{"compound": "TiCuAl6", "space_group": "Cmmm", "system": "neutral C_i center, 32-atom simulation cell, with respect to the elemental phases", "method": "DFT-LDA", "remark": "doubtful: it includes the strain energy of another functional's geometry", "energy of formation [eV]": 1.72}
{"compound": "IrRhIn2", "space_group": "P4/mmm", "system": "neutral In-on-Rh antisite, 32-atom cell, from the pure elements", "method": "r2SCAN meta-GGA", "energy of formation [eV]": 2.65}
{"compound": "Hf2V3Pt", "space_group": "R-3m", "system": "neutral Va_Pt center, 24-atom simulation cell, with respect to the elemental phases", "method": "DFT (PBEsol)", "energy of formation [eV]": 5.58}
{"compound": "MgCd2Zn2O5", "space_group": "I-4m2", "system": "neutral Li interstitial, 50-atom cell, from the pure elements", "method": "PBEsol+D3", "remark": "doubtful: it includes the strain energy of another functional's geometry", "energy of formation [eV]": -1.59}